Calculated properties

We ran r2SCAN+U on PdCoO3 (R-3) and found that its formation energy is -0.89 eV/atom. When Sn3Mn (Cmce) is calculated with r2SCAN, the formation energy is 0.05 eV/atom. When Bi8K2S13 (C2/m) is calculated with r2SCAN+rVV10, the formation energy is -0.63 eV/atom. We ran r2SCAN+rVV10 on C4H8MgN2O8S (P-1) and found that its formation energy is -1.00 eV/atom. We ran r2SCAN+rVV10 on C8H10FN3O5 (P2_1) and found that its formation energy is -0.47 eV/atom. We ran r2SCAN+rVV10 on Cs3AlS3 (P21/c) and found that its formation energy is -1.52 eV/atom. We ran r2SCAN on Ga6Y5 (Cmmm) and found that its formation energy is -0.77 eV/atom. We ran r2SCAN on Ga2AgZr2 (P4/mbm) and found that its formation energy is -0.51 eV/atom.